We ran r²SCAN on a neutral vacancy on the S sublattice (V_{S}) (site 1 of 3) in Mg₂Cd₂S₃Se [No. 160] (32-atom supercell) and found that its mean outward shift of the defect site's first shell of neighbours is -0.191 Å and its largest shift of a host atom is 0.864 Å.

We ran r²SCAN on a neutral Mn-on-N antisite in Mn6N [C2/m] (28-atom cell) and found that its mean outward shift of the defect site's first shell of neighbours is 0.094 Å and its largest shift of a host atom is 0.892 Å.

When neutral antisite Ta on the Ru sublattice (Ta_{Ru}) (next to 2 Ta and 6 Ti) in Ti₅TaRu₆ [No. 71] (24-atom supercell) is calculated with r²SCAN, the mean outward shift of the defect site's first shell of neighbours is 0.015 Å and the largest shift of a host atom is 0.029 Å.

When a neutral vacancy on the Zr sublattice (V_{Zr}) (next to 4 P) in Zr₄GeP₂ [No. 11] (28-atom supercell) is calculated with r²SCAN, the mean outward shift of the defect site's first shell of neighbours is -0.065 Å and the largest shift of a host atom is 0.196 Å.

When a neutral Al vacancy in In2Al2AsSb3 [P-4m2] (32-atom cell) is calculated with r²SCAN, the mean outward shift of the defect site's first shell of neighbours is -0.159 Å and the largest shift of a host atom is 0.305 Å.

We ran r²SCAN on a neutral Co vacancy in D019 Co3Pt [P63/mmc] (24-atom cell) and found that its mean outward shift of the defect site's first shell of neighbours is -0.015 Å and its largest shift of a host atom is 0.110 Å.

We ran r²SCAN on a neutral P vacancy (next to 2 Al and 2 Ga) in Ga3AlP2Sb2 [Amm2] (32-atom cell) and found that its mean outward shift of the defect site's first shell of neighbours is -0.299 Å and its largest shift of a host atom is 0.572 Å.

When a neutral vacancy on the C sublattice (V_{C}) (next to 1 Cr and 5 Ti) in CrTi₃C₂N₂ [No. 99] (32-atom supercell) is calculated with r²SCAN, the mean outward shift of the defect site's first shell of neighbours is 0.079 Å and the largest shift of a host atom is 0.133 Å.

When a neutral vacancy on the As sublattice (V_{As}) in indium(III) arsenate [No. 63] (36-atom supercell) is calculated with r²SCAN, the mean outward shift of the defect site's first shell of neighbours is -0.430 Å and the largest shift of a host atom is 1.725 Å.

When neutral antisite Rh on the Ga sublattice (Rh_{Ga}) in LiRh₄GaO₈ [No. 216] (56-atom supercell) is calculated with r²SCAN, the mean outward shift of the defect site's first shell of neighbours is 0.186 Å and the largest shift of a host atom is 0.186 Å.

When a neutral In vacancy (site 1 of 2) in AgCuIn4 [Cccm] (36-atom cell) is calculated with r²SCAN, the mean outward shift of the defect site's first shell of neighbours is -0.045 Å and the largest shift of a host atom is 0.218 Å.

We ran r²SCAN on neutral antisite Au on the Ga sublattice (Au_{Ga}) (5-fold site) in Sr₂ScAu₄Ga₃ [No. 115] (30-atom supercell) and found that its mean outward shift of the defect site's first shell of neighbours is 0.194 Å and its largest shift of a host atom is 0.227 Å.

When a neutral P vacancy (next to 2 B) in Ga3BNP3 [Amm2] (32-atom cell) is calculated with r²SCAN (remark: doubtful: the result may have an error that comes from the set-up or the analysis), the mean outward shift of the defect site's first shell of neighbours is 0.428 Å.

We ran r²SCAN on a neutral vacancy on the Al sublattice (V_{Al}) (site 1 of 4) in ordered Ga₀.₅Al₀.₅P [No. 5] (32-atom supercell) and found that its mean outward shift of the defect site's first shell of neighbours is -0.012 Å and its largest shift of a host atom is 0.066 Å.

When a neutral O vacancy in GeO2 [I-42d] (24-atom cell) is calculated with r²SCAN, the mean outward shift of the defect site's first shell of neighbours is -0.271 Å and the largest shift of a host atom is 0.445 Å.

We ran r²SCAN on a neutral vacancy on the Ni sublattice (V_{Ni}) (next to 8 Al, 2 Co and 4 Ni) in IrCo₂Ni₂Al₅ [No. 99] (40-atom supercell) and found that its mean outward shift of the defect site's first shell of neighbours is -0.016 Å and its largest shift of a host atom is 0.058 Å.